Crystal & Space group & Theory & Rigidity modulus [GPa] & Modulus of elasticity in tension [GPa] & Poisson's ratio (μ) & Mass density [g/cm3] & Bulk modulus under hydrostatic loading [GPa] & Universal anisotropy index A^U \\
\hline
Ba6AgAu2N & R3 & r²SCAN & 7.3 & 19.7 & 0.36 & 5.60 & 22.8 & 1.3 \\
C₂₂H₃₂N₂NiO₁₀ & P1, triclinic & r2SCAN+rVV10 & 7.4 & 19.8 & 0.33 & 1.63 & 16.2 & 2.3 \\
C₁₂H₁₃O₉Rb & P-1, triclinic & r2SCAN+rVV10 & 13.4 & 33.8 & 0.27 & 2.02 & 20.6 & 2.1 \\
NiP₄O₁₂ & C2/c, monoclinic & r2SCAN+U & 27.1 & 66.2 & 0.22 & 2.92 & 33.5 & 1.9 \\
BiCo₂Ho₅ & I4/mcm, tetragonal & r²SCAN & 23.0 & 60.7 & 0.32 & 9.85 & 56.7 & 1.1 \\
In₂AgSbTe₂ & Cmc2₁, orthorhombic & r2SCAN+rVV10 & 13.8 & 37.0 & 0.34 & 5.78 & 39.7 & 0.35 \\
GaPdCu₂ & P4/mmm, tetragonal & r²SCAN & 43.9 & 121 & 0.37 & 9.68 & 160 & 2.3 \\
CoMnCrSi & F-43m, cubic & r²SCAN & 93.9 & 232 & 0.23 & 6.88 & 145 & 1.4 \\
C₂₂H₂₆Cd₂N₈O₁₈ & P-1, triclinic & r2SCAN+rVV10 & 9.6 & 25.3 & 0.32 & 2.04 & 19.3 & 3.6 \\
SnPt₆Nb & P4/mmm, tetragonal & r²SCAN & 69.4 & 189 & 0.36 & 17.9 & 233 & 0.21 \\
SnInAuSe₃ & Cmcm, orthorhombic & r2SCAN+rVV10 & 21.9 & 56.9 & 0.30 & 7.37 & 41.7 & 1.0 \\
AlZn₂AgTe₄ & I-42m, tetragonal & r2SCAN+rVV10 & 21.0 & 55.4 & 0.32 & 5.52 & 51.3 & 0.74 \\